DFT results

Task: estimate the HISS result for a neutral Hf-site vacancy (next to 3 Se and 3 Te) in a sheet of Hf2Se4Te2Ti (27-atom cell).
Answer: density of states within about 0.4 eV of the Fermi level 0.113 states/eV per atom

Q: What does DFT-PBEsol give for monoclinic La5NO2S2Se2 (C2/m, no. 12)?
A: The electron effective mass is 1.10 electron masses.